crystal, case, functional, WBI of the Nb–O bond to the leaving group
first transition state for cleavage of the Nb–O bond in the Nb2O5 cluster model NbO(OH)2-ONbO(OH)2 by HF2⁻ in aqueous solution, "3 further explicit waters, etchant at 1 mol/L, a path on which the metal first binds the new group; at this point: Nb-F forms and H transfer", ωB97M-V/SMD//B3LYP-D4, 0.84